Calculated properties

With PET-OMAD-S (machine-learned potential), we obtain for tetragonal Co₂ZrSi₂ (No. 139) (at p = 10 GPa) a bulk modulus of 228 GPa.
With DFT (PBEsol), we obtain for cubic Sn₃SiC₄ (No. 215) a bulk modulus of 154 GPa.